Calculated properties

With r²SCAN+rVV10, we obtain for Sr5CaTe6 (No. 12) (absolute temperature 300 K) a lattice thermal conductivity along the a axis within a single 100 nm grain of 4.7 W m⁻¹ K⁻¹, a b-axis κph within one 100 nm crystallite of 4.0 W m⁻¹ K⁻¹ and a lattice thermal conductivity along the c axis within a single 100 nm grain of 4.7 W m⁻¹ K⁻¹. Calculations on Sr3BN3 (No. 123) (absolute temperature 600 K) with r2SCAN yield a lattice thermal conductivity along the a axis within a single 100 nm grain of 2.2 W m⁻¹ K⁻¹, a b-axis κph within one 100 nm crystallite of 2.2 W m⁻¹ K⁻¹ and a lattice thermal conductivity along the c axis within a single 100 nm grain of 1.6 W m⁻¹ K⁻¹.